the aqueous cleavage of the Si-O bond of Si(OH)F2-OSiH3 (a cluster model of SiO2) by water (helped by NH3), 3 further explicit waters, etchant at 1 mol/L, associative path by r²SCAN-D4/SMD//B3LYP-D4 (remark: this method missed its lab check; the change with temperature is unreliable) -> lg(k/s⁻¹) per bond from Eyring theory at 80 °C and c(etchant) = 1 mol/L 5.0
aqueous oxidation of the Si-As bond of Si(OH)3-AsH2 (a cluster model of arsenic-doped silicon) by H2O2, stepwise oxidation mechanism, 3 additional explicit waters, etchant concentration 1 mol/L by PBE0-D3(BJ)/SMD//B3LYP-D4 (remark: this method missed its lab check; the change with temperature is unreliable) -> lg(k/s⁻¹) per bond from Eyring theory at 80 °C and c(etchant) = 1 mol/L -1.1
aqueous oxidation of the Si-H bond of Si(OSiH3)(SiH3)(OH)-H (a cluster model of silicon with oxygen) by peracetic acid, stepwise oxidation mechanism, 3 additional explicit waters, etchant concentration 1 mol/L by ωB97M-V/C-PCM//B3LYP-D4 (remark: this method missed its lab check; the change with temperature is unreliable) -> lg(k/s⁻¹) per bond from Eyring theory at 80 °C and c(etchant) = 1 mol/L -3.8
cleavage of the Si–Br bond in Si(SiH₃)₃–Br (a cluster model of halogen-etched silicon) by HF in aqueous solution, no further explicit waters, etchant at 1 mol/L, direct path with no adduct by DLPNO-CCSD(T)/CBS//B3LYP-D4 plus ωB97M-V/SMD solvation (remark: this method missed its lab check; the change with temperature is unreliable) -> lg(k/s⁻¹) per bond from Eyring theory at 80 °C and c(etchant) = 1 mol/L -12.3
aqueous cleavage of the Si-O bond of Si(OSiH3)2(SiH3)-OSiH3 (a cluster model of silicon's native oxide) by acid hydrolysis with H3O⁺, extra explicit waters: 3, etchant: 1 M, mechanism: associative by r²SCAN-D4/SMD//B3LYP-D4 (remark: this method missed its lab check; the change with temperature is unreliable; probably too high, as the hydronium must stay beside the bond) -> lg(k/s⁻¹) per bond from Eyring theory at 80 °C and c(etchant) = 1 mol/L -3.2, lg(k/s⁻¹) per bond from Eyring theory at 160 °C and c(etchant) = 1 mol/L -2.2
aqueous Si-Ge oxidation by CH3CO3H (SiGe cluster model: Si(GeH₃)₂F-GeH₃), stepwise oxidation mechanism, 3 additional explicit waters, etchant concentration 1 mol/L by LC-ωPBE-D3(BJ)/SMD//B3LYP-D4 (remark: this method missed its lab check; the change with temperature is unreliable; ωB97M-V's barriers for Ge and SiGe are far above those from measured etch rates) -> lg(k/s⁻¹) per bond from Eyring theory at 80 °C and c(etchant) = 1 mol/L -3.4
In-O bond-breaking reaction in aqueous etching of In silicate by the F⁻ ion (cluster model In(OH)₂(H₂O)-OSi(OH)₃), 3 additional explicit waters, etchant concentration 1 mol/L, via initial coordination of the entering group to the metal by PBE0-D3(BJ)/SMD//B3LYP-D4 (remark: this method missed its lab check; the change with temperature is unreliable; the metal has fewer neighbors than in many solids, so may react far more easily than its film; the metal may hold too few waters; ωB97M-V's barriers on metals are below measured ones; forms with a further bridge, which can be much lower, were left out) -> lg(k/s⁻¹) per bond from Eyring theory at 80 °C and c(etchant) = 1 mol/L 8.5
aqueous cleavage of the Hf-O bond of Hf(OH)3-OZr(OH)3 (a cluster model of doped or mixed HfO2) by OH⁻, hydrolysis reaction, 3 additional explicit waters, etchant concentration 1 mol/L by PBE0-D3(BJ)/SMD//B3LYP-D4 (remark: this method missed its lab check; the change with temperature is unreliable; the metal has fewer neighbors than in many solids, so may react far more easily than its film; the metal may hold too few waters; ωB97M-V's barriers on metals are below measured ones; forms with a further bridge, which can be much lower, were left out) -> lg(k/s⁻¹) per bond from Eyring theory at 80 °C and c(etchant) = 1 mol/L 6.1